Simulation summary

transition-state theory with Eckart tunneling on PW6B95-D3(BJ)//ωB97X-D3(BJ) predicts that the gas-phase formation of V(CH3)Cl3 and Al(CH3)2Cl from VCl4 and Al(CH3)3 via ligand exchange (remark: not checked against measurements; part of the path wasn't followed, so the barrier may be higher; overstated, as the saddle lies below the reactants) has a log10 rate constant (cm3 molecule-1 s-1, 100 °C, high-P limit) of -12.0, a log10 rate constant (cm3 molecule-1 s-1, 200 °C, high-P limit) of -12.5, a log10 rate constant (cm3 molecule-1 s-1, 300 °C, high-P limit) of -12.8 and a log10 rate constant (cm3 molecule-1 s-1, 400 °C, high-P limit) of -12.9.
transition-state theory with Eckart tunneling on r²SCAN-D4//ωB97X-D3(BJ) predicts that the gas-phase reaction WO2Cl2 + CH3SH → WO2(CH3S)Cl + HCl (remark: the same calculation in ωB97M-V missed its lab check on rates) has a log10 rate constant (cm3 molecule-1 s-1, 100 °C, high-P limit) of -20.4, a log10 rate constant (cm3 molecule-1 s-1, 200 °C, high-P limit) of -19.2, a log10 rate constant (cm3 molecule-1 s-1, 300 °C, high-P limit) of -18.3 and a log10 rate constant (cm3 molecule-1 s-1, 400 °C, high-P limit) of -17.7.
transition-state theory with Eckart tunneling on r²SCAN-D4//ωB97X-D3(BJ) gives the vapor-phase abstraction reaction of RhH(CO)4 with chlorine atoms producing Rh(CO)4 and HCl (remark: not checked against measurements; in ωB97M-V at 300 °C it's limited by collisions, so only an upper bound; overstated, as the saddle lies below the reactants) a log10 rate constant (cm3 molecule-1 s-1, 100 °C, high-P limit) of -9.4, a log10 rate constant (cm3 molecule-1 s-1, 200 °C, high-P limit) of -9.3, a log10 rate constant (cm3 molecule-1 s-1, 300 °C, high-P limit) of -9.3 and a log10 rate constant (cm3 molecule-1 s-1, 400 °C, high-P limit) of -9.3.
transition-state theory with Eckart tunneling on PBE0-D3(BJ)//ωB97X-D3(BJ) gives the formation of RhH(Me-amd)F(CO) from Rh(Me-amd)(CO) and HF by gas-phase oxidative addition (Me-amd: N,N'-dimethylacetamidinate) (remark: the same calculation in ωB97M-V missed its lab check on rates; may be far slower at low pressure) a log10 rate constant (cm3 molecule-1 s-1, 100 °C, high-P limit) of -14.6, a log10 rate constant (cm3 molecule-1 s-1, 200 °C, high-P limit) of -14.4, a log10 rate constant (cm3 molecule-1 s-1, 300 °C, high-P limit) of -14.1 and a log10 rate constant (cm3 molecule-1 s-1, 400 °C, high-P limit) of -14.0.
transition-state theory with Eckart tunneling on ωB97M-V//ωB97X-D3(BJ) gives the gas-phase ligand exchange via proton transfer Al(CH3)2Cl + CH3C(O)OH → Al(CH3C(O)O)(CH3)Cl + CH4 (remark: this method missed its lab check on rates; in ωB97M-V at 300 °C it's limited by collisions, so only an upper bound; overstated, as the saddle lies below the reactants) a log10 rate constant (cm3 molecule-1 s-1, 100 °C, high-P limit) of -9.4, a log10 rate constant (cm3 molecule-1 s-1, 200 °C, high-P limit) of -9.4, a log10 rate constant (cm3 molecule-1 s-1, 300 °C, high-P limit) of -9.4 and a log10 rate constant (cm3 molecule-1 s-1, 400 °C, high-P limit) of -9.6.
transition-state theory with Eckart tunneling on CCSD(T)//ωB97X-D3(BJ) (ωB97X-V for some structures) predicts that the gas-phase formation of NiHCl and SiHCl3 from NiCl2 and SiH2Cl2 via ligand exchange (remark: not checked against measurements; its basis overbinds saddles with such heavy atoms, so the barrier is probably too low) has a log10 rate constant (cm3 molecule-1 s-1, 100 °C, high-P limit) of -19.1, a log10 rate constant (cm3 molecule-1 s-1, 200 °C, high-P limit) of -18.0, a log10 rate constant (cm3 molecule-1 s-1, 300 °C, high-P limit) of -17.3 and a log10 rate constant (cm3 molecule-1 s-1, 400 °C, high-P limit) of -16.7.
transition-state theory with Eckart tunneling on ωB97M-V//ωB97X-D3(BJ) predicts that the gas-phase reaction NbF5 + CH3CH2OH → Nb(CH3CH2O)F4 + HF (remark: this method missed its lab check on rates; overstated, as the saddle lies below the reactants) has a log10 rate constant (cm3 molecule-1 s-1, 100 °C, high-P limit) of -14.0, a log10 rate constant (cm3 molecule-1 s-1, 200 °C, high-P limit) of -14.1, a log10 rate constant (cm3 molecule-1 s-1, 300 °C, high-P limit) of -14.2 and a log10 rate constant (cm3 molecule-1 s-1, 400 °C, high-P limit) of -14.2.
transition-state theory with Eckart tunneling on PBE0-D3(BJ)//ωB97X-D3(BJ) gives the gas-phase ligand exchange Pt(CH3)2(cod) + SiH2Cl2 → PtH(CH3)(cod) + SiHCl2CH3 (cod: 1,5-cyclooctadiene) (remark: not checked against measurements; part of the path wasn't followed, so the barrier may be higher) a log10 rate constant (cm3 molecule-1 s-1, 100 °C, high-P limit) of -22.1, a log10 rate constant (cm3 molecule-1 s-1, 200 °C, high-P limit) of -20.9, a log10 rate constant (cm3 molecule-1 s-1, 300 °C, high-P limit) of -20.0 and a log10 rate constant (cm3 molecule-1 s-1, 400 °C, high-P limit) of -19.4.
transition-state theory with Eckart tunneling on PW6B95-D3(BJ)//ωB97X-D3(BJ) gives the gas-phase oxidative addition Ru(Me-amd)2(CO) + CH3CH2I → Ru(Me-amd)2(C2H5)I(CO) (Me-amd: N,N'-dimethylacetamidinate) (remark: the same calculation in ωB97M-V missed its lab check on rates; may be far slower at low pressure; backside and radical paths weren't searched) a log10 rate constant (cm3 molecule-1 s-1, 100 °C, high-P limit) of -24.0, a log10 rate constant (cm3 molecule-1 s-1, 200 °C, high-P limit) of -22.3, a log10 rate constant (cm3 molecule-1 s-1, 300 °C, high-P limit) of -21.2 and a log10 rate constant (cm3 molecule-1 s-1, 400 °C, high-P limit) of -20.3.
transition-state theory with Eckart tunneling on ωB97M-V//ωB97X-D3(BJ) predicts that the gas-phase reaction SiHClI2 + HI → SiHI3 + HCl (remark: this method missed its lab check on rates) has a log10 rate constant (cm3 molecule-1 s-1, 100 °C, high-P limit) of -37.5, a log10 rate constant (cm3 molecule-1 s-1, 200 °C, high-P limit) of -32.4, a log10 rate constant (cm3 molecule-1 s-1, 300 °C, high-P limit) of -29.0 and a log10 rate constant (cm3 molecule-1 s-1, 400 °C, high-P limit) of -26.6.
transition-state theory with Eckart tunneling on ωB97M-V//ωB97X-D3(BJ) gives the gas-phase oxidative addition Rh(Me-amd)(CO)2 + CH3OH → RhH(Me-amd)(CH3O)(CO)2 (Me-amd: N,N'-dimethylacetamidinate) (remark: this method missed its lab check on rates; may be far slower at low pressure) a log10 rate constant (cm3 molecule-1 s-1, 100 °C, high-P limit) of -39.2, a log10 rate constant (cm3 molecule-1 s-1, 200 °C, high-P limit) of -34.1, a log10 rate constant (cm3 molecule-1 s-1, 300 °C, high-P limit) of -30.7 and a log10 rate constant (cm3 molecule-1 s-1, 400 °C, high-P limit) of -28.2.
transition-state theory with Eckart tunneling on PW6B95-D3(BJ)//ωB97X-D3(BJ) gives the gas-phase reaction RuOF4 + H2O2 → RuO(OOH)F3 + HF (remark: the same calculation in ωB97M-V missed its lab check on rates) a log10 rate constant (cm3 molecule-1 s-1, 100 °C, high-P limit) of -15.3, a log10 rate constant (cm3 molecule-1 s-1, 200 °C, high-P limit) of -15.1, a log10 rate constant (cm3 molecule-1 s-1, 300 °C, high-P limit) of -14.9 and a log10 rate constant (cm3 molecule-1 s-1, 400 °C, high-P limit) of -14.7.